Simulation summary

Within DFT (LDA), CCl$_{3}$F$_{3}$Ge (C2/m) is found to have a theoretical direct band gap of 4.655 eV.